First-principles data

Crystal; Functional; E_bind [meV/Å^2]; d_interlayer [Å]; Interfacial dipole step ΔV [eV]
MoSeTe on MoSe2; r2SCAN+rVV10; 17.4; 3.74; -0.0890
2D heterostructure PtTeS/HfSeS; r2SCAN+rVV10; 14.3; 3.28; 0.0920
2D heterostructure W₀.₂₅Mo₀.₇₅Te₂/PtS₂; r2SCAN+rVV10; 15.9; 3.61; -0.153
2D heterostructure PtSSe/GaS; r2SCAN+rVV10; 13.2; 3.49; 0.0769
2D heterostructure SiH/In2Se3-tet; r2SCAN+rVV10; 7.98; 2.78; 0.0134
2D heterostructure CdCl₂/In2Se3-up; r2SCAN+rVV10; 10.1; 3.39; -0.0777
2D heterostructure Mg(OH)₂/GeS; r2SCAN+rVV10; 15.2; 2.34; -0.295
2D heterostructure BN/MgPSe₃; r2SCAN+rVV10; 14.4; 3.56; -0.108
2D heterostructure WSSe/PtSeS; r2SCAN+rVV10; 16.4; 3.44; -0.161
2D heterostructure BN/MoTe₂; r2SCAN+rVV10; 16.3; 3.74; -0.175
2D heterostructure W₀.₇₅Mo₀.₂₅Se₂/Bi₂Te₃; r2SCAN+rVV10; 15.3; 3.61; -0.0405
2D heterostructure WSeTe/WSe₂; r2SCAN+rVV10; 17.7; 3.75; -0.0611
2D heterostructure W₀.₇₅Mo₀.₂₅Se₂/SnSe; r2SCAN+rVV10; 20.1; 3.40; -0.0211
YOI on WTe2; r2SCAN+rVV10; 13.3; 3.91; -0.0862
2D heterostructure MgAl₂S₄/GeBi₂Te₄; r2SCAN+rVV10; 12.8; 3.53; -0.138
PtSe2 on PtSTe; r2SCAN+rVV10; 15.3; 3.62; 0.260